Computed values

Within DFT-r2SCAN, La2IrO6 (lanthanum iridium oxide) in No. 19 is found to have a net magnetic moment of 0.00 μB per atom.
Y27PN26 in No. 225 was studied in r²SCANh, where its net magnetic moment equals 0.00 μB per atom.
Within r²SCAN+U, Cu2NiTeO6 in No. 73 is found to have a net magnetic moment of 0.00 μB per atom.
Within r²SCAN+rVV10, Ti4Zn2N in Fd-3m is found to have a net magnetic moment of 0.00 μB per atom.
the Lu-Ni compound LuNi5 in No. 191 was studied in DFT-r2SCAN, where its net magnetic moment equals 0.33 μB per atom.
MoPd16Si15 (molybdenum palladium silicide) in No. 8 was studied in DFT-r2SCAN (remark: the magnetic order is undecided), where its net magnetic moment equals 0.00 μB per atom.
Within r²SCAN+rVV10, CuHg2BSe4 in I-42m is found to have a net magnetic moment of 0.00 μB per atom.
Zr27PTe26 in No. 187 was studied in DFT-r2SCAN, where its net magnetic moment equals 0.00 μB per atom.